Simulation summary

formula  symmetry  case  measured  functional  remark  result
AlCaGdO4  Cmcm  -  AlCaGdO4 (I4/mmm): band gap 4.5 eV (single crystal)  HSE06 hybrid DFT  -  calculated least direct gap 4.93 eV
BrF3SnZn  R3m  -  -  r²SCAN+rVV10  -  calculated least direct gap 4.32 eV
AlBeLuO4  Pnma  -  -  HSE06 hybrid DFT  -  magnetic moment 0.00 μB per atom
In2Ga7Te9  C2/m  -  -  r²SCAN+rVV10  -  volume 34.5 Å³ per atom
Hf3O10Se2Zr3  P2_1/c  -  -  r²SCAN+rVV10  -  formation energy -3.44 eV per atom
CoPt2  P6_3/mmc  -  -  r2SCAN meta-GGA  -  largest atomic moment 2.27 μB; magnetisation 0.00 T; size of the spin polarisation at Fermi level 0.00 %; lead of parallel spins over the best other order -20 meV per magnetic atom
GeS2  P3221  (10-10) surface  -  r²SCAN+rVV10  -  surface energy 0.28 J/m²
Ca2NbO4  Pbca  -  -  r2SCAN meta-GGA  -  bulk modulus 137 GPa
HfPb2Ti  I4/mmm  -  -  r2SCAN meta-GGA  the magnetic order is undecided  largest atomic moment 0.51 μB; magnetisation 0.03 T; size of the spin polarisation at Fermi level 22 %; lead of parallel spins over the best other order 1 meV per magnetic atom
B4C17Ti14W4  R-3m  -  -  r2SCAN meta-GGA  -  volume 9.9 Å³ per atom
Pd3W  P6_3/mmc  (21-31) slab  -  r2SCAN meta-GGA  -  work function 4.29 eV
Sc10V10C19  R-3m  -  -  r2SCAN meta-GGA  -  energy above competing phases 70 meV/atom; states at Fermi level 0.35 per eV per atom
AgGaMgSe3  Cm  -  -  r²SCAN+rVV10  -  magnetic moment 0.00 μB per atom
O24P6Ti3W  R3  (11-23) slab  -  HSE06, as a correction to r²SCAN+U+rVV10  a learned potential puts a cut that couldn't be used 0.29 J/m² lower  ionisation energy by HSE06 9.82 eV; electron affinity by HSE06 at the most stable face 5.83 eV
LiNa15O24Si7  P1  -  -  HSE06 hybrid DFT  -  volume 13.5 Å³ per atom
AsCrGe10Ru12  P3  -  -  r²SCANh  -  calculated band gap 0.51 eV
CoIn3  P4_2/mnm  (100) slab, no spin  -  r²SCAN+rVV10  -  surface energy 1.16 J/m²
C2TaW  P6_3/mmc  (10-12) slab  -  r2SCAN meta-GGA  -  surface energy 1.97 J/m²
LaNO4  Pcca  -  -  r2SCAN meta-GGA  -  volume 13.1 Å³ per atom
FeMo17NiS39Ti3  P1  -  -  r2SCAN meta-GGA  -  bulk modulus 50 GPa
Mg2NiSc  Cmcm  -  -  r2SCAN meta-GGA  -  bulk modulus 57 GPa
Al5As3S3  Pc  -  -  r²SCAN+rVV10  -  bulk modulus 55 GPa
TiGeF6  R3  -  -  r2SCAN meta-GGA  -  shear modulus 8 GPa; Young's modulus 20 GPa
NaBaHO  F-43m  -  -  HSE06 hybrid DFT  -  calculated least direct gap 3.71 eV; calculated band gap with spin-orbit coupling 3.59 eV